Task: estimate the r2SCAN molecular dynamics result for one impact of a neutral 15 eV Ar atom on rearranged form of amorphous SiO2 with F (incident along the normal, aimed at a point 0.1 Å from the highest Si atom, on a line that passes 0.89 Å from F 0.8 Å above the top and 0.10 Å from Si 0.4 Å below the top, slab at 0 K, depths below the host's highest atom, negative above it) (remark: the total energy wasn't well conserved; one trajectory, not a mean; a learned potential made the glass).
Answer: kinetic energy of the impinging particle at a simulation time of 1.3 fs 15.01 eV, kinetic energy of the impinging particle at a simulation time of 8.9 fs 14.90 eV, kinetic energy of the impinging particle at a simulation time of 16.7 fs 13.53 eV, kinetic energy of the impinging particle at a simulation time of 25.5 fs 7.71 eV, kinetic energy of the impinging particle at a simulation time of 39.3 fs 3.11 eV and kinetic energy of the impinging particle at a simulation time of 65.9 fs 1.16 eV

Task: estimate the r2SCAN molecular dynamics result for one impact of a neutral 25 eV Ar atom on fluorinated monoclinic HfO2(-111) surface with 18.3 F atoms per nm² (projectile launched perpendicular to the surface, aimed to miss fluorine at height 1.0 Å by 1.14 Å and hafnium at depth 0.5 Å by 1.30 Å, 0 K substrate, negative depths lie above the highest host atom) (remark: one trajectory, not a mean).
Answer: kinetic energy of the impinging particle at a simulation time of 37.3 fs 5.71 eV, kinetic energy of the impinging particle at a simulation time of 56.1 fs 1.74 eV, kinetic energy of the impinging particle at a simulation time of 98.1 fs 2.91 eV, kinetic energy of the impinging particle at a simulation time of 116.1 fs 3.09 eV, kinetic energy of the impinging particle at a simulation time of 134.1 fs 3.11 eV and kinetic energy of the impinging particle at a simulation time of 170.1 fs 3.10 eV

Q: What does r2SCAN molecular dynamics give for one impact of a neutral 8 eV He atom on clean W(100) (incidence ⊥ surface, top-layer W 0.70 Å off the incident axis, another W 1.64 Å off it at depth 1.5 Å, slab T = 0 K, depth from the top host atom (+ below, − above)) (remark: one trajectory, not a mean)?
A: The kinetic energy of the impinging particle at a simulation time of 0.7 fs is 7.98 eV, the kinetic energy of the impinging particle at a simulation time of 4 fs is 7.91 eV, the kinetic energy of the impinging particle at a simulation time of 7.3 fs is 7.77 eV, the kinetic energy of the impinging particle at a simulation time of 10.7 fs is 6.75 eV, the kinetic energy of the impinging particle at a simulation time of 13.8 fs is 2.07 eV and the kinetic energy of the impinging particle at a simulation time of 15.9 fs is 4.03 eV.

Q: What does r2SCAN molecular dynamics give for one impact of a neutral 6.8 eV Xe atom on clean Pt(111) (incident axis tilted 45° from the surface normal, two top-layer Pt atoms 1.84 and 1.91 Å off axis, slab T = 0 K, depth from the top host atom (+ below, − above)) (remark: one trajectory, not a mean)?
A: The kinetic energy of the impinging particle at a simulation time of 1.3 fs is 6.86 eV, the kinetic energy of the impinging particle at a simulation time of 24 fs is 6.90 eV, the kinetic energy of the impinging particle at a simulation time of 44.4 fs is 6.90 eV, the kinetic energy of the impinging particle at a simulation time of 64.9 fs is 6.78 eV, the kinetic energy of the impinging particle at a simulation time of 85.7 fs is 6.29 eV and the kinetic energy of the impinging particle at a simulation time of 108.1 fs is 4.72 eV.

Q: What does r2SCAN molecular dynamics give for one impact of a neutral 5 eV Ar atom on (0001) plane of graphite (incident axis tilted 45° from the surface normal, two top-layer C atoms 1.42 and 0.43 Å off axis, slab T = 0 K, depth from the top host atom (+ below, − above)) (remark: the total energy wasn't well conserved; one trajectory, not a mean)?
A: The kinetic energy of the impinging particle at a simulation time of 98.8 fs is 2.63 eV, the kinetic energy of the impinging particle at a simulation time of 117 fs is 2.70 eV, the kinetic energy of the impinging particle at a simulation time of 135.2 fs is 2.72 eV, the kinetic energy of the impinging particle at a simulation time of 153.3 fs is 2.72 eV and the kinetic energy of the impinging particle at a simulation time of 171.5 fs is 2.71 eV.

Task: estimate the r2SCAN molecular dynamics result for one impact of a neutral 25 eV Ar atom on bare Si(100)-p(2×2) surface with asymmetric dimers (perpendicular incidence, nominal impact point 0.1 Å from the topmost Si, incidence axis 0.10 Å from Si in the top layer and 1.82 Å from Si 1.4 Å below that layer, T_s = 0 K, depth zero at the host's topmost atom and increasing into the bulk) (remark: one trajectory, not a mean).
Answer: kinetic energy of the impinging particle at a simulation time of 1.2 fs 24.99 eV, kinetic energy of the impinging particle at a simulation time of 7.1 fs 24.82 eV, kinetic energy of the impinging particle at a simulation time of 13.1 fs 23.92 eV, kinetic energy of the impinging particle at a simulation time of 19.2 fs 21.15 eV, kinetic energy of the impinging particle at a simulation time of 26.4 fs 8.02 eV and kinetic energy of the impinging particle at a simulation time of 28 fs 5.11 eV

Task: estimate the r2SCAN molecular dynamics result for one impact of a neutral 25 eV Ar atom on clean Cu(111) (normal incidence, aimed 0.1 Å from the center of the widest gap in the top layer, impact parameters 1.36 and 1.47 Å to two top-layer Cu atoms, slab temperature 0 K, depth measured from the topmost host atom (negative above it)) (remark: one trajectory, not a mean).
Answer: kinetic energy of the impinging particle at a simulation time of 1.2 fs 25.03 eV, kinetic energy of the impinging particle at a simulation time of 7.1 fs 24.93 eV, kinetic energy of the impinging particle at a simulation time of 13 fs 24.55 eV, kinetic energy of the impinging particle at a simulation time of 19.1 fs 22.97 eV, kinetic energy of the impinging particle at a simulation time of 25.5 fs 17.30 eV and kinetic energy of the impinging particle at a simulation time of 30.1 fs 9.92 eV